2H-moly disulfide, S vacancy defect next to a N substitutional on S, polytype 2H, measured unit-cell dimensions, charge q = +1
functional: r2SCAN meta-GGA
remark: such values missed their lab check, which had only other elements
initial-state contribution to the Mo 3d XPS binding-energy shift from the pristine crystal, averaged over 3 atoms 1.9 Å from the defect centre: 0.63 eV
initial-state contribution to the S 2p XPS binding-energy shift from the pristine crystal, averaged over 6 atoms 3.3 Å from the defect centre: 0.47 eV
initial-state contribution to the S 2p XPS binding-energy shift from the pristine crystal, averaged over 6 atoms 3.7 Å from the defect centre: 0.50 eV